Calculated properties

At the r²SCAN+rVV10 level, MoO2Cl2 on unpassivated NiAl(110) (associative (non-dissociative) adsorption at 1.08 nm⁻²) shows a shortest Cl-Al bond length between adsorbate and surface of 2.34 Å, a shortest Mo-Ni bond length between adsorbate and surface of 2.23 Å, a shortest O-Al bond length between adsorbate and surface of 1.85 Å, a largest Δd(Mo-Cl) on adsorption of 0.319 Å and a largest Δd(Mo-O) on adsorption of 0.138 Å.
At the rev-vdW-DF2 level, atomic Cl adsorbed on Al-terminated Al3Ti(110) shows a minimum adsorbate–surface Cl–Al distance of 2.39 Å.
According to rev-vdW-DF2, Ti(CH3NCH2)(N(CH3)2)Cl2 adsorbed on Al-terminated γ-TiAl(110) has a minimum adsorbate–surface Cl–Al distance of 2.42 Å, a r_max(Ti–N), adsorbate-internal bonds of 2.28 Å, a r_max(C–N), adsorbate-internal bonds of 1.48 Å and a r_max(Ti–Cl), adsorbate-internal bonds of 2.42 Å.
At the r²SCAN+rVV10 level, clean alpha-phase Al2O3(0001) substrate after SiHCl3 adsorption (associative (non-dissociative) adsorption at 0.73 nm⁻²) (remark: at best metastable, as a reacted form is lower in r2SCAN+rVV10; a bond of the surface opens) shows a shortest Cl-Al bond length between adsorbate and surface of 2.24 Å, a shortest H-Al bond length between adsorbate and surface of 1.69 Å, a shortest Si-O bond length between adsorbate and surface of 1.67 Å, a largest Δd(Si-Cl) on adsorption of 0.329 Å and a largest Δd(Si-H) on adsorption of 0.195 Å.
According to r²SCAN+rVV10, SiCl4 adsorbed on AlN(0001) with 3/4 ML F (three F per four top Al atoms) (associative (non-dissociative) adsorption at 1.00 nm⁻²) (remark: the slab has an unscreened polarization field; at best metastable, as a reacted form is lower in r2SCAN+rVV10; a bond of the surface opens) has a shortest Cl-Al bond length between adsorbate and surface of 2.33 Å, a shortest Si-F bond length between adsorbate and surface of 1.67 Å and a largest Δd(Si-Cl) on adsorption of 0.315 Å.
According to rev-vdW-DF2, Me2AlCl on bare Al(111) (associative (non-dissociative) adsorption at 0.91 nm⁻²) has a shortest Cl-Al bond length between adsorbate and surface of 2.44 Å.